Computed values

Within r²SCAN+D3(BJ), trigonal InSiTe₃ in P-31m ((0001) biaxial strain, ε = +2.4%) is found to have an atomic volume of 32.3 A^3/atom. Within GGA-PBEsol, GeSi5 in Imm2 is found to have a lowest zone-center optical phonon frequency (negative if imaginary) of 112.0 cm-1, an orientation-averaged phonon thermal conductivity at 300 K of 52.41 W/m·K and a directionally averaged lattice thermal conductivity at 300 K without isotope scattering of 57.08 W/m·K. CdCN2 in R-3m (-0.75% uniaxial strain along [1-100]) was studied in r²SCAN, where its theoretical minimum direct band gap equals 2.775 eV. Within GGA-PBEsol, BaSrScSbO6 in F-43m (remark: doubtful: the cell and its end members may not have kept one structure) is found to have a formation energy referenced to the Fm-3m phases of Ba₂ScSbO₆ and Sr₂ScSbO₆ of 3.988 meV/atom. monoclinic VTaGe₄ in C2/m was studied in BEEF-vdW, where its electronic density of states near the Fermi level (within about 0.2 eV) equals 0.376 states/eV per atom. tetragonal Nb₂Co in I4/mcm was studied in SevenNet-0 (machine-learned potential), where its atomic volume equals 15.7 A^3/atom. Within r²SCAN+D4, Ga4BAs5 in I-4m2 (+2% uniaxial strain along [100]) is found to have an elastic strain energy of 3.453 meV/atom and a uniaxial stress (tension positive) of 2.653 GPa. Within PET-OMat-S (machine-learned potential), Al5N3As2 in R3m (remark: without LO-TO splitting) is found to have a maximum zone-center phonon frequency (no LO-TO splitting) of 762 cm-1.